DFT results

DFT (PBEsol) predicts that CaF2-type platinum dialuminide has a calculated density of 8.034 g/cm³, an average nearest-neighbour interatomic distance of 2.557 Å, a lattice constant a of 5.905 Å and a mean Al-site bond distance (CN = 4) of 2.557 Å. Measurements on it find a density of 7.963 g/cm³ (X-ray) and a = 5.92 Å (cF12).
r2SCAN+D3(BJ) predicts that CdI2-type magnesium iodide has an elastic stiffness constant C33 of 20.77 GPa, an elastic stiffness constant C44 of 5.46 GPa and a Voigt-Reuss-Hill Poisson ratio ν_VRH of 0.243.